Computed values

Rb2BaPt2(CN)8 in P4/mmm by r2SCAN → enthalpy of formation -0.28 eV/atom
CuFe3(PO4)4 in Pm by r2SCAN+U → enthalpy of formation -2.06 eV/atom
LaMnFeP2 in I-4m2 by r2SCAN → enthalpy of formation -0.96 eV/atom
NaErWMoO8 in I-4 by r2SCAN → enthalpy of formation -2.70 eV/atom
Ba3Pd4Zn4 in I-43m by r2SCAN → enthalpy of formation -0.52 eV/atom
Ba2GdAlSe5 in P-1 by r2SCAN+rVV10 → enthalpy of formation -2.03 eV/atom
Y4MgIn2 in R-3m by r2SCAN → enthalpy of formation -0.36 eV/atom
SrZn3Al2 in Cmcm by r2SCAN → enthalpy of formation -0.24 eV/atom
GdY2Rh2PdTl3 in Amm2 by r2SCAN → enthalpy of formation -0.66 eV/atom
K2MnCr2S6 in C2/m by r2SCAN → enthalpy of formation -1.17 eV/atom
Co2IrSb6 in P-31m by r2SCAN → enthalpy of formation -0.10 eV/atom
Rb2LiInBi2 in Ibam by r2SCAN+rVV10 → enthalpy of formation -0.55 eV/atom
Y4Cu2AuSb8 in I-42m by r2SCAN → enthalpy of formation -0.73 eV/atom
RbNa2TiF6 in Pnnm by r2SCAN+U → enthalpy of formation -3.29 eV/atom
Na4PaNp3N8 in R-3m by r2SCAN → enthalpy of formation -1.20 eV/atom
Ta8Ru in I4/mmm by r2SCAN → enthalpy of formation -0.15 eV/atom